Q: What does optB88-vdW on rev-vdW-DF2 geometries give for an ordered monolayer of the carboxylic acid C13H26O2 (R-COOH → RCOO* + ½ H2, R = dodecyl) on bare Cu(111) (5.21 molecules per nm², 2 per cell) (remark: this kind of calculation missed its lab check; such changes were mostly too negative; noisy by about 0.05 eV)?
A: The work function change upon coating is -1.01 eV.

Task: estimate the BEEF-vdW on rev-vdW-DF2 geometries result for an ordered monolayer of the carboxylic acid C12H24O2 (R-COOH → RCOO* + H*, R = undecyl, H* on a surface anion) on unmodified HfO₂(001) in the monoclinic phase (3.79 molecules per nm², 1 per cell) (remark: this kind of calculation missed its lab check; such changes were mostly too negative; includes a rearrangement of the surface).
Answer: Φ_coated − Φ_uncoated (step in E_vac at zero band bending) -1.68 eV